Computed values

Calculations on the (100) surface of In2AlAs2Sb (Imm2) (4.4 Å film) with DFT (r2SCAN) yield a mean distance to the nearest neighbour of 2.540 Å, a distance between the film's outermost nuclei of 2.899 Å and a shortest distance between two atoms of 2.389 Å.

Calculations on a (110) film of PtAl (about 13 Å thick, with Ge for the outermost Al) with DFT-PBEsol yield a mean distance to the nearest neighbour of 2.602 Å, a height between the outermost atoms of 11.34 Å and a distance from a replaced site to the nearest atom of the rest of the film of 2.681 Å.

Calculations on NiRuSi4(101) surface (P4/mmm, #123) (15.9 Å film) with DFT (r2SCAN) yield a mean distance to the nearest neighbour of 2.307 Å and a distance between the film's outermost nuclei of 13.91 Å.

Calculations on ordered RuP0.5As0.5(010) surface (Pmc21, #26) (19.4 Å film) with DFT-PBE yield a mean distance to the nearest neighbour of 2.308 Å, a distance between the film's outermost nuclei of 18.16 Å and a shortest distance between two atoms of 2.199 Å.

Calculations on Br6MgSn2(10-10) surface (P-31m, #162) (18.2 Å film) with DFT (LDA) yield a mean distance to the nearest neighbour of 2.695 Å, a distance between the film's outermost nuclei of 16.02 Å and a shortest distance between two atoms of 2.539 Å.

With DFT-PBE, we obtain for Al2As2GaP(100) surface (I-4m2, #119) (6.0 Å film) a mean distance to the nearest neighbour of 2.420 Å, a distance between the film's outermost nuclei of 4.556 Å and a shortest distance between two atoms of 2.360 Å.

Calculations on a (110) film of BC2P (about 11 Å thick ({112} on the underlying tetragonal axes), with Al for the outermost B) with DFT-PBEsol yield a mean distance to the nearest neighbour of 1.672 Å, a height between the outermost atoms of 11.97 Å and a distance from a replaced site to the nearest atom of the rest of the film of 2.055 Å.

Calculations on Cu3Ni2(100) surface (C2/m, #12) (3.6 Å film) with DFT-PBEsol yield a mean distance to the nearest neighbour of 2.377 Å, a distance between the film's outermost nuclei of 2.405 Å and a shortest distance between two atoms of 2.293 Å.

Calculations on the (11-20) surface of CuPt-ordered InGaP2 (R3m) (8.0 Å film) with DFT-PBEsol yield a mean distance to the nearest neighbour of 2.383 Å, a distance between the film's outermost nuclei of 6.771 Å and a shortest distance between two atoms of 2.323 Å.

Calculations on L10 GaMn(110) surface (7.7 Å film) with DFT-PBE yield a mean distance to the nearest neighbour of 2.626 Å, a distance between the film's outermost nuclei of 6.102 Å and a shortest distance between two atoms of 2.595 Å.

Calculations on a sheet of Sb2Te3 (Pnma, #62) (1 layer) with PBE+D3(BJ) yield a mean distance to the nearest neighbour of 2.920 Å, a height between the outermost atoms of 6.639 Å, a lattice constant a of 4.243 Å and a lattice constant b of 10.25 Å.

With DFT-PBE, we obtain for a (110) film of Mg2Pb (about 10 Å thick, with Cd for the outermost Pb) a mean distance to the nearest neighbour of 2.940 Å, a height between the outermost atoms of 7.476 Å and a distance from a replaced site to the nearest atom of the rest of the film of 2.913 Å.

With DFT (r2SCAN), we obtain for KS2Y(11-20) surface (R-3m, #166) (10.1 Å film) a mean distance to the nearest neighbour of 2.788 Å, a distance between the film's outermost nuclei of 8.514 Å and a shortest distance between two atoms of 2.605 Å.

Calculations on the (110) surface of AlSb (F-43m) (17.4 Å film) with DFT-PBEsol yield a mean distance to the nearest neighbour of 2.663 Å, a distance between the film's outermost nuclei of 15.82 Å and a shortest distance between two atoms of 2.643 Å.

With DFT-PBE, we obtain for rutile HfO2(001) surface (P42/mnm, #136) (6.4 Å film) a mean distance to the nearest neighbour of 1.958 Å, a distance between the film's outermost nuclei of 4.991 Å and a shortest distance between two atoms of 1.935 Å.

With DFT-PBEsol, we obtain for AsNb(100) surface (I41md, #109) (8.6 Å film) a mean distance to the nearest neighbour of 2.555 Å, a distance between the film's outermost nuclei of 6.982 Å and a shortest distance between two atoms of 2.451 Å.

Calculations on MgAgAs-type AuLuSn(110) surface (9.4 Å film) with DFT-PBE yield a mean distance to the nearest neighbour of 2.847 Å, a distance between the film's outermost nuclei of 7.556 Å and a shortest distance between two atoms of 2.781 Å.

With DFT (r2SCAN), we obtain for Al3As3BiGa(11-20) surface (R3m, #160) (8.3 Å film) a mean distance to the nearest neighbour of 2.475 Å, a distance between the film's outermost nuclei of 7.585 Å and a shortest distance between two atoms of 2.427 Å.

Calculations on a sheet of HfSe2Te2Zr (P2/m, #10) (2 layers) with PBE+D3(BJ) yield a mean distance to the nearest neighbour of 2.742 Å, a height between the outermost atoms of 10.24 Å and a mean spacing of the layers of 6.456 Å.

With PBE+D3(BJ), we obtain for a sheet of W2MoS6 (Cm) (2 layers) a mean distance to the nearest neighbour of 2.404 Å, a height between the outermost atoms of 9.197 Å and a mean spacing of the layers of 6.050 Å.

With DFT-PBE, we obtain for beta-CuPd(110) surface (6.4 Å film) a mean distance to the nearest neighbour of 2.591 Å, a distance between the film's outermost nuclei of 4.220 Å and a shortest distance between two atoms of 2.588 Å.

With DFT-PBEsol, we obtain for body-centered cubic K(001) surface (5.2 Å film) (remark: doubtful) a mean distance to the nearest neighbour of 4.575 Å, a distance between the film's outermost nuclei of 2.750 Å and a shortest distance between two atoms of 4.575 Å.

With DFT-PBE, we obtain for rock salt CTi(110) surface (15.3 Å film) a mean distance to the nearest neighbour of 2.124 Å, a distance between the film's outermost nuclei of 13.77 Å and a shortest distance between two atoms of 2.033 Å.

Calculations on NZr(10-10) surface (P63/mmc, #194) (8.3 Å film) with DFT-PBE yield a mean distance to the nearest neighbour of 2.244 Å, a distance between the film's outermost nuclei of 6.920 Å and a shortest distance between two atoms of 2.207 Å.

Calculations on AgInTe2(11-20) surface (R3m, #160) (4.7 Å film) with DFT-PBE yield a mean distance to the nearest neighbour of 2.742 Å, a distance between the film's outermost nuclei of 3.250 Å and a shortest distance between two atoms of 2.721 Å.

With DFT-PBEsol, we obtain for the (10-10) surface of CsC8 (P6/mmm) (17.2 Å film) a mean distance to the nearest neighbour of 1.617 Å, a distance between the film's outermost nuclei of 17.93 Å and a shortest distance between two atoms of 1.426 Å.

With rev-vdW-DF2, we obtain for a sheet of CoFeTe2 (P-4m2, #115) (2 layers) (remark: doubtful) a mean distance to the nearest neighbour of 2.464 Å, a height between the outermost atoms of 9.134 Å and a mean spacing of the layers of 5.971 Å.

With DFT-PBEsol, we obtain for a (10-10) film of CMo (about 8 Å thick, with As for the outermost C) a mean distance to the nearest neighbour of 2.191 Å, a height between the outermost atoms of 8.137 Å and a distance from a replaced site to the nearest atom of the rest of the film of 2.649 Å.

Calculations on Al3As6Ga2In(010) surface (Cm, #8) (18.3 Å film) with DFT-PBEsol yield a mean distance to the nearest neighbour of 2.464 Å, a distance between the film's outermost nuclei of 17.07 Å and a shortest distance between two atoms of 2.423 Å.

Calculations on a sheet of InGaSe2 with DFT-PBEsol yield a mean distance to the nearest neighbour of 2.492 Å, a height between the outermost atoms of 5.075 Å, a lattice constant a of 6.692 Å, a mean distance from In to its 4 nearest neighbours of 2.636 Å and a mean distance from Ga to its 4 nearest neighbours of 2.494 Å.

With r²SCAN+D3(BJ), we obtain for a sheet of ordered Sb2Se0.5Te2.5 (P2/m, #10) (1 layer) a mean distance to the nearest neighbour of 2.993 Å, a height between the outermost atoms of 7.385 Å, a lattice constant a of 4.220 Å and a lattice constant b of 7.302 Å.

Calculations on the (101) surface of MoSi2-type FeAl2 (I4/mmm) (14.0 Å film) with DFT-PBEsol (remark: doubtful) yield a mean distance to the nearest neighbour of 2.436 Å, a distance between the film's outermost nuclei of 13.07 Å and a shortest distance between two atoms of 2.396 Å.